Calculated properties

Compound; Case; Theory; Remark; Result
O vacancy with added N near the amorphous SiO2/amorphous InGaZnO4 interface; 6.3 Å into the a-InGaZnO4 from interface 2; DFT-HSE06; one site in one model; "total spin moment in charge state -1 0.00 μB; nearest-neighbour distance of the N atom (N–Zn), q = -1 1.906 Å; IAO charge on the nitrogen atom (q = -1) -1.40 e"
missing aluminum atom near the interface of Al0.5Ga0.5N coherently grown on GaN(0001); 1.0 Å deep in Al0.5Ga0.5N, from interface 2 (N-polar (000-1) GaN against Al0.5Ga0.5N), 4-fold N coordinated; DFT-HSE06; one site in one model; "total spin moment in charge state 0 3 μB; shortest N···N separation across the vacancy, charge state 0 3.46 Å; Hirshfeld spin population of the most spin-polarized atom, N, charge state 0 0.61 μB"
Ga on Si's site near the interface of SiO2 on the polar faces of GaN; 2.0 Å into the amorphous SiO2 from interface 2, the N face, (000-1), of GaN against SiO2, at a site bonded to 1 N + 3 O; DFT-HSE06; one site in one model; "total spin moment in charge state -1 0.00 μB; nearest-neighbour distance of the Ga atom (Ga–O), q = -1 1.797 Å; IAO charge on the gallium atom (q = -1) 1.10 e"
O-vacancy complex with 2 N in place of 2 neighboring O, near the interface between amorphous HfO2 and the amorphous In2O3 beneath it; 6.5 Å into the a-In2O3 from interface 1; DFT-HSE06; "one site in one model; involves a charge at which two N have bonded as N2 or its anion; the defect moves or rebonds away from this site"; total spin moment in charge state +4 0.00 μB
O vacancy near the interface of amorphous Al2O3 on bixbyite In2O3(001); at a depth of 5.1 Å in amorphous Al2O3 from interface 2, 3-fold coordinated by Al; DFT-HSE06; one site in one model; "total spin moment in charge state +1 1 μB; shortest Al···Al separation across the vacancy, charge state +1 3.02 Å; Hirshfeld spin population of the most spin-polarized atom, Al, charge state +1 0.35 μB"
O vacancy in the interface region of nitrided SiO2 on Si(110); at a depth of 3.4 Å in amorphous SiO2 from interface 1, 2-fold coordinated by Si; DFT-HSE06; one site in one model; "total spin moment in charge state 0 0.00 μB; shortest Si···Si separation across the vacancy, charge state 0 2.50 Å"
a C vacancy near the interface of SiO2 on the polar faces of 4H-SiC (model 3); 3.2 Å into the 4H-SiC from interface 2, the C face, (000-1), of 4H-SiC against SiO2, at a site bonded to 4 Si; DFT-HSE06; "one site in one model; the carrier is trapped on other atoms nearby; involves a charge that breaks a bond of the interface's own"; "total spin moment in charge state -1 1 μB; shortest Si···Si separation across the vacancy, charge state -1 2.57 Å; Hirshfeld spin population of the most spin-polarized atom, C, charge state -1 0.51 μB"
H_i near the HfO2/SiO2/Si0.75Ge0.25(001) interface (Si0.75Ge0.25 strained to Si); 0.6 Å into the Si0.75Ge0.25 from interface 1, the upper (001) face of Si0.75Ge0.25 against SiO2, bonded to 2 Si at charge +1, bonded to 1 Si at charge -1; DFT-HSE06; "one site in one model; its rebonding leaves an atom further out short of a bond"; "total spin moment in charge state -1 0.00 μB; nearest-neighbour distance of the H atom (H–Si), q = -1 1.526 Å; IAO charge on the hydrogen atom (q = -1) -0.16 e"
(V_O + N) near the interface of β-Ga2O3(-201) with overlying amorphous SiO2; distance into β-Ga2O3 from interface 1: 1.0 Å; DFT-HSE06; "one site in one model; the defect moves or rebonds away from this site"; "total spin moment in charge state +3 2 μB; nearest-neighbour distance of the N atom (N–O), q = +3 1.202 Å; IAO charge on the nitrogen atom (q = +3) -0.17 e; Hirshfeld spin population of the most spin-polarized atom, O, charge state +3 0.86 μB"
an extra Sc atom in hydrogenated amorphous silicon carbide (SiC:H) with 42% H; charge 0, mean over cells' lowest sites; DFT-r2SCAN; "the glass is a bond-switching model; charge or spin leaves the guest in some cells"; total magnetization 1 μB
near-interfacial H_i defect in an a-HfO2/a-SiO2 stack; 3.4 Å from interface 1 in a-SiO2, bonded to 1 O for q = +1 and to 1 Si for q = -1; DFT-HSE06; one site in one model; "total spin moment in charge state 0 1 μB; nearest-neighbour distance of the H atom (H–Si), q = 0 1.796 Å; IAO charge on the hydrogen atom (q = 0) 0.08 e; Hirshfeld spin population of the most spin-polarized atom, H, charge state 0 0.45 μB"
interstitial O near the interface of Hf0.5Zr0.5O2/SiO2 on Si(001); 0.6 Å into the Si from interface 1, the upper (001) face of Si against SiO2, bonded to 2 Si at charge 0, bonded to 2 Si at charge -2; DFT-HSE06; "one site in one model; its rebonding leaves an atom further out short of a bond; its depth differs with its charge"; "total spin moment in charge state -2 0.00 μB; nearest-neighbour distance of the O atom (O–Si), q = -2 1.598 Å; IAO charge on the oxygen atom (q = -2) -0.93 e"
O vacancy with 2 H atoms added near the interface between HfO2 and Si(001); 1.1 Å into amorphous HfO2 from interface 1, the upper Si(001) face against HfO2; DFT-HSE06; one site in one model; total spin moment in charge state +2 0.00 μB
O-vacancy defect near the interface between GeO2 and Ge(111); at a depth of 3.6 Å in amorphous GeO2 from interface 1, 2-fold coordinated by Ge; DFT-HSE06; one site in one model; "total spin moment in charge state -1 1 μB; shortest Ge···Ge separation across the vacancy, charge state -1 2.91 Å; Hirshfeld spin population of the most spin-polarized atom, Ge, charge state -1 0.29 μB"
interstitial H atom close to the interface of amorphous HfO2 with single-layer WSe2; 5.3 Å from interface 1 in a-HfO2, bonded to 1 O for q = +1 and to 3 Hf for q = -1; HSE06+D3(BJ); one site in one model; "total spin moment in charge state -1 0.00 μB; nearest-neighbour distance of the H atom (H–Hf), q = -1 1.965 Å; IAO charge on the hydrogen atom (q = -1) -0.23 e"
nitrogen vacancy with added fluorine near the interface between Si2N2O and (001) silicon; 0.2 Å deep in Si, measured from interface 1; DFT-HSE06; one site in one model; "total spin moment in charge state -1 1 μB; nearest-neighbour distance of the F atom (F–Si), q = -1 1.587 Å; IAO charge on the fluorine atom (q = -1) -0.53 e; Hirshfeld spin population of the most spin-polarized atom, Si, charge state -1 0.43 μB"
Sb in the Ge dangling-bond site backed by two Ge and one O, near the interface between Al2O3 and Ge(001); 0.8 Å below the upper Al2O3/Ge(001) interface (interface 1), in the Ge; DFT-HSE06; one site in one model; "total spin moment in charge state -1 1 μB; nearest-neighbour distance of the Sb atom (Sb–Ge), q = -1 2.609 Å; IAO charge on the antimony atom (q = -1) 0.27 e; Hirshfeld spin population of the most spin-polarized atom, Sb, charge state -1 0.56 μB"
O vacancy with added F near the amorphous La2O3/amorphous SiO2 interface; 2.4 Å into the a-La2O3 from interface 1; DFT-HSE06; one site in one model; "total spin moment in charge state 0 1 μB; nearest-neighbour distance of the F atom (F–La), q = 0 2.488 Å; IAO charge on the fluorine atom (q = 0) -0.57 e; Hirshfeld spin population of the most spin-polarized atom, La, charge state 0 0.20 μB"